At the TPSS level, Sr2TiMnO6 (No. 123) (remark: not the ground state) shows a maximum local spin moment of 2.400 Bohr magnetons. At the PBEsol level, ordered CaCl1.5Br0.5 (No. 187) shows an εs of 8.7.